Calculated properties

| formula | space group | theory | result |
|---|---|---|---|
| orthorhombic BaAu2GeS4 | C2221 | r2SCAN | square root of the per-axis mean-square displacement (MSD) of Ba at 298 K 0.144 Å; square root of the per-axis mean-square displacement (MSD) of Au at 298 K 0.129 Å; square root of the per-axis mean-square displacement (MSD) of Ge at 298 K 0.114 Å; square root of the per-axis mean-square displacement (MSD) of S at 298 K 0.128 Å |
| orthorhombic Gd2W3O12 | Pbcn | r2SCAN | square root of the per-axis mean-square displacement (MSD) of Gd at 298 K 0.109 Å; square root of the per-axis mean-square displacement (MSD) of W at 298 K 0.120 Å; square root of the per-axis mean-square displacement (MSD) of O at 298 K 0.188 Å |
| β-Ga2Se3 | Cc | r2SCAN | square root of the per-axis mean-square displacement (MSD) of Ga at 298 K 0.105 Å; square root of the per-axis mean-square displacement (MSD) of Se at 298 K 0.107 Å |
| triclinic SrRh2(P2O7)2 | P-1 | r2SCAN | square root of the per-axis mean-square displacement (MSD) of Sr at 298 K 0.111 Å; square root of the per-axis mean-square displacement (MSD) of Rh at 298 K 0.058 Å; square root of the per-axis mean-square displacement (MSD) of P at 298 K 0.066 Å; square root of the per-axis mean-square displacement (MSD) of O at 298 K 0.091 Å |
| tetragonal La2Pd2AsPO2 | P4mm | r2SCAN | square root of the per-axis mean-square displacement (MSD) of La at 298 K 0.077 Å; square root of the per-axis mean-square displacement (MSD) of Pd at 298 K 0.101 Å; square root of the per-axis mean-square displacement (MSD) of As at 298 K 0.094 Å; square root of the per-axis mean-square displacement (MSD) of P at 298 K 0.099 Å; square root of the per-axis mean-square displacement (MSD) of O at 298 K 0.085 Å |
| trigonal BaSnTeO6 | P312 | r2SCAN | square root of the per-axis mean-square displacement (MSD) of Ba at 298 K 0.094 Å; square root of the per-axis mean-square displacement (MSD) of Sn at 298 K 0.073 Å; square root of the per-axis mean-square displacement (MSD) of Te at 298 K 0.069 Å; square root of the per-axis mean-square displacement (MSD) of O at 298 K 0.094 Å |
| monoclinic BiSb3Te6 | Cm | r2SCAN+rVV10 | square root of the per-axis mean-square displacement (MSD) of Bi at 298 K 0.121 Å; square root of the per-axis mean-square displacement (MSD) of Sb at 298 K 0.127 Å; square root of the per-axis mean-square displacement (MSD) of Te at 298 K 0.110 Å |
| Na2ZnGeO4 | Pc | r2SCAN | square root of the per-axis mean-square displacement (MSD) of Na at 298 K 0.119 Å; square root of the per-axis mean-square displacement (MSD) of Zn at 298 K 0.091 Å; square root of the per-axis mean-square displacement (MSD) of Ge at 298 K 0.079 Å; square root of the per-axis mean-square displacement (MSD) of O at 298 K 0.103 Å |
| triclinic ZnInGaSe3S | P1 | r2SCAN+rVV10 | square root of the per-axis mean-square displacement (MSD) of Zn at 298 K 0.115 Å; square root of the per-axis mean-square displacement (MSD) of In at 298 K 0.108 Å; square root of the per-axis mean-square displacement (MSD) of Ga at 298 K 0.108 Å; square root of the per-axis mean-square displacement (MSD) of Se at 298 K 0.105 Å; square root of the per-axis mean-square displacement (MSD) of S at 298 K 0.107 Å |
| C40 TaGe2 | - | r2SCAN | square root of the per-axis mean-square displacement (MSD) of Ta at 298 K 0.055 Å; square root of the per-axis mean-square displacement (MSD) of Ge at 298 K 0.066 Å |
| monoclinic HgCd2Se3 | Cc | r2SCAN+rVV10 | square root of the per-axis mean-square displacement (MSD) of Hg at 298 K 0.198 Å; square root of the per-axis mean-square displacement (MSD) of Cd at 298 K 0.158 Å; square root of the per-axis mean-square displacement (MSD) of Se at 298 K 0.141 Å |
| trigonal MgIrF6 | P312 | r2SCAN | square root of the per-axis mean-square displacement (MSD) of Mg at 298 K 0.087 Å; square root of the per-axis mean-square displacement (MSD) of Ir at 298 K 0.075 Å; square root of the per-axis mean-square displacement (MSD) of F at 298 K 0.108 Å |
| CdGa4As4S | R3m | r2SCAN | square root of the per-axis mean-square displacement (MSD) of Cd at 298 K 0.121 Å; square root of the per-axis mean-square displacement (MSD) of Ga at 298 K 0.096 Å; square root of the per-axis mean-square displacement (MSD) of As at 298 K 0.090 Å; square root of the per-axis mean-square displacement (MSD) of S at 298 K 0.104 Å |
| monoclinic Cu2MnSnTe2Se2 | C2 | r2SCAN+rVV10 | square root of the per-axis mean-square displacement (MSD) of Cu at 298 K 0.141 Å; square root of the per-axis mean-square displacement (MSD) of Mn at 298 K 0.126 Å; square root of the per-axis mean-square displacement (MSD) of Sn at 298 K 0.110 Å; square root of the per-axis mean-square displacement (MSD) of Te at 298 K 0.113 Å; square root of the per-axis mean-square displacement (MSD) of Se at 298 K 0.114 Å |
| tetragonal CaAu2F8 | I422 | r2SCAN | square root of the per-axis mean-square displacement (MSD) of Ca at 298 K 0.105 Å; square root of the per-axis mean-square displacement (MSD) of Au at 298 K 0.099 Å; square root of the per-axis mean-square displacement (MSD) of F at 298 K 0.133 Å |
| monoclinic LiAlAs2O7 | C2 | r2SCAN | square root of the per-axis mean-square displacement (MSD) of Li at 298 K 0.154 Å; square root of the per-axis mean-square displacement (MSD) of Al at 298 K 0.066 Å; square root of the per-axis mean-square displacement (MSD) of As at 298 K 0.061 Å; square root of the per-axis mean-square displacement (MSD) of O at 298 K 0.088 Å |
| trigonal SrFeRuO6 | P312 | r2SCAN+U | square root of the per-axis mean-square displacement (MSD) of Sr at 298 K 0.090 Å; square root of the per-axis mean-square displacement (MSD) of Fe at 298 K 0.070 Å; square root of the per-axis mean-square displacement (MSD) of Ru at 298 K 0.069 Å; square root of the per-axis mean-square displacement (MSD) of O at 298 K 0.091 Å |
| Cu2HgGeSe2S2 | C2 | r2SCAN | square root of the per-axis mean-square displacement (MSD) of Cu at 298 K 0.134 Å; square root of the per-axis mean-square displacement (MSD) of Hg at 298 K 0.146 Å; square root of the per-axis mean-square displacement (MSD) of Ge at 298 K 0.092 Å; square root of the per-axis mean-square displacement (MSD) of Se at 298 K 0.102 Å; square root of the per-axis mean-square displacement (MSD) of S at 298 K 0.102 Å |
| rhombohedral La2(C3H2O6)3·6H2O | R32 | r2SCAN+rVV10 | square root of the per-axis mean-square displacement (MSD) of La at 298 K 0.095 Å; square root of the per-axis mean-square displacement (MSD) of H at 298 K 0.189 Å; square root of the per-axis mean-square displacement (MSD) of C at 298 K 0.113 Å; square root of the per-axis mean-square displacement (MSD) of O at 298 K 0.157 Å |
| triclinic BaAu2SnSeS3 | P1 | r2SCAN+rVV10 | square root of the per-axis mean-square displacement (MSD) of Ba at 298 K 0.151 Å; square root of the per-axis mean-square displacement (MSD) of Au at 298 K 0.137 Å; square root of the per-axis mean-square displacement (MSD) of Sn at 298 K 0.121 Å; square root of the per-axis mean-square displacement (MSD) of Se at 298 K 0.133 Å; square root of the per-axis mean-square displacement (MSD) of S at 298 K 0.134 Å |
| HgCd4Te5 | R3m | r2SCAN+rVV10 | square root of the per-axis mean-square displacement (MSD) of Hg at 298 K 0.212 Å; square root of the per-axis mean-square displacement (MSD) of Cd at 298 K 0.168 Å; square root of the per-axis mean-square displacement (MSD) of Te at 298 K 0.150 Å |
| monoclinic ZnGa2Se2S2 | C2 | r2SCAN | square root of the per-axis mean-square displacement (MSD) of Zn at 298 K 0.109 Å; square root of the per-axis mean-square displacement (MSD) of Ga at 298 K 0.097 Å; square root of the per-axis mean-square displacement (MSD) of Se at 298 K 0.096 Å; square root of the per-axis mean-square displacement (MSD) of S at 298 K 0.097 Å |
| monoclinic Cu2HgSnTe2S2 | C2 | r2SCAN+rVV10 | square root of the per-axis mean-square displacement (MSD) of Cu at 298 K 0.138 Å; square root of the per-axis mean-square displacement (MSD) of Hg at 298 K 0.151 Å; square root of the per-axis mean-square displacement (MSD) of Sn at 298 K 0.107 Å; square root of the per-axis mean-square displacement (MSD) of Te at 298 K 0.111 Å; square root of the per-axis mean-square displacement (MSD) of S at 298 K 0.111 Å |
| triclinic MnGa2TeSe3 | P1 | r2SCAN+rVV10 | square root of the per-axis mean-square displacement (MSD) of Mn at 298 K 0.122 Å; square root of the per-axis mean-square displacement (MSD) of Ga at 298 K 0.111 Å; square root of the per-axis mean-square displacement (MSD) of Te at 298 K 0.110 Å; square root of the per-axis mean-square displacement (MSD) of Se at 298 K 0.111 Å |